At the GGA-PBEsol level, a Ni(Pd) center in LaPd2F8 in C2/m (site fraction 1/6) (remark: doubtful) shows a spin polarisation in the vicinity of the Fermi level of -24.15 % and a net spin magnetic moment per cell of 2.099 Bohr magnetons.
At the HSE level, a H(O) center (5-fold site) in Ba2LaNbO6 in C2/m (site fraction 1/24) shows a calculated width of the largest electronic gap close to EF of 4.533 eV and a calculated occupied-unoccupied gap of 0.000 eV.